weberite-type Na2NiAlF7: calculated and measured properties

Néel temperature: calculated: r2SCAN+U 7.8 K | lab: 18 K (weberite)
Net moment: calculated: DFT (LDA) 0.182 μB/atom; DFT-r2SCAN 0.182 μB/atom; DFT-PBEsol 0.182 μB/atom; optB88-vdW 0.182 μB/atom; PBE+U 0 μB/atom; r2SCAN+U 0 μB/atom; DFT-HSE06 0.182 μB/atom | lab: 0.00755 μB (saturation moment per atom, spontaneous moment, extrapolated to 0 K, magnetisation); 0.0136 μB (saturation moment per atom, spontaneous moment, extrapolated to 0 K, magnetisation)
Curie-Weiss temperature: calculated: r2SCAN+U -14 K | lab: -25 K (powder)